First-principles data

At the WC level, ZnMnTe₂ (space group Cm) shows a net magnetic moment of 0.00 μB/atom.